Calculated properties

Within transition-state theory on rev-vdW-DF2//r²SCAN+rVV10, CF3C2H4SH adsorbed on a-SiO<sub>2</sub> slab with 4.1 surface OH per nm² (1.45 nm² periodic slab model) (remark: not checked against measurements; one patch of a glass that a learned potential made; the slab has a lower form) is found to have an activation energy for molecular desorption from the Arrhenius equation at 250 °C of 0.57 eV, a log10 of the rate coefficient for molecular desorption in s⁻¹ at 150 °C of 10.5, a log10 of the rate coefficient for molecular desorption in s⁻¹ at 250 °C of 11.8 and a log10 of the rate coefficient for molecular desorption in s⁻¹ at 350 °C of 12.7.